DFT results

At the r2SCAN level, RbCN (Pmmn, No. 59) shows a density ρ of 2.346 g/cm^3, an average nearest-neighbor distance of 1.785 Å, a lattice parameter a of 4.478 Å, a b-axis lattice constant of 6.415 Å, a lattice parameter c of 5.494 Å and an avg. NN distance at the Rb site (8 neighbors) of 3.188 Å. Experimentally, RbCN (cubic, Fm-3m) has a density of 2.3 g/cm³ (298 K).
At the HSE06 level, CuAlGaS3Br (Cm) (+1.5% shear strain between [001] and [010]) shows a theoretical lowest direct band-gap energy E$_{dir}$ of 2.497 eV.
At the HSE06 level, TiHfSi (I4/mmm, No. 139) shows a mean atomic volume of 17.1 Å³ per atom.
According to r2SCAN+D3(BJ)-ATM, MgRb$_{2}$CsBr$_{5}$ (Immm, No. 71) has a mean atomic volume of 36.6 Å³ per atom.
At the PBEsol level, LaBa (P$\bar{6}$m2, No. 187) (in the unit cell of BaSr) shows an electronic density of states near the Fermi level (within about 0.2 eV) of 2.281 states/eV per atom, a Fermi velocity averaged over the Fermi surface of 1.781 10⁵ m/s, a polarization-averaged intraband plasma energy of 2.339 eV, a ħω_p,ab of 2.287 eV, a bulk resistivity × MFP, directional mean of 18.89 10⁻¹⁶ Ω m² and a bulk resistivity × MFP, basal plane of 21.78 10⁻¹⁶ Ω m².
At the optB88-vdW level, PdSbAs (Pmn2$_{1}$, No. 31) (+1.6% (001) biaxial strain) shows a lowest optical phonon frequency at Γ (imaginary shown as negative) of 75.99 cm-1.
According to HSE06, AlGaO$_{2}$ (R$\bar{3}$m, No. 166) (uniaxial strain ∥ [1$\bar{1}$00]: +2.4%) (remark: doubtful) has a theoretical VBM–CBM gap of 0.59 eV.
According to PBEsol, LaAu2InO4 (P-3m1) (remark: doubtful: the gap is so narrow that the bands may be inverted) has a direction-averaged hole mass m$_{h}$ (harmonic mean) of 0.686 m₀.
At the LDA level, Ga$_{2}$Pd$_{4}$ZrSc (P$\bar{6}$m2, No. 187) (remark: doubtful: it includes the strain energy of another functional's geometry) shows a formation energy of -0.82 eV per atom.
At the r2SCAN level, K5RbAu4BrCl (Imm2) shows a mean atomic volume of 30.7 Å³ per atom.
According to PBEsol, In$_{2}$PtLi (Fm$\bar{3}$m, No. 225) has a mean atomic volume of 17.3 Å³ per atom.
According to r2SCAN, NiB2 (P63/mmc) has an electronic density of states near the Fermi level (within about 0.2 eV) of 0.406 states/eV per atom.